Computed values

Formula, Case, Functional, Remark, "E(+2/+1) − EV, with EV of amorphous InGaZnO4 [eV]", "E(+1/0) − EV, with EV of amorphous InGaZnO4 [eV]"
N_O near the a-Al2O3/a-InGaZnO4 interface, 6.5 Å into the amorphous InGaZnO4 from interface 1, TASK, one site in one model; a metastable level in HSE06; the glass itself may hold the carrier; includes a wider rearrangement of the stack; its depth differs with its charge; the same calculation in HSE06 missed its lab check, 1.50, 1.95